Crystal & Case & Functional & Remark & Common logarithm of the pseudo-unimolecular rate constant in s⁻¹ at 200 °C with the co-reactant at 100 Pa & Common logarithm of the pseudo-unimolecular rate constant in s⁻¹ at 300 °C with the co-reactant at 100 Pa & Common logarithm of the pseudo-unimolecular rate constant in s⁻¹ at 400 °C with the co-reactant at 100 Pa \\
\hline
the gas-phase reaction Rh(dmap)3 + H2 → RhH(dmap)2 + Hdmap & dmap: 1-dimethylamino-2-propoxo & transition-state theory on ωB97M-V//PBE0-D3(BJ) & not checked against measurements; oxidative addition wasn't searched & -3.8 & -2.4 & -1.4 \\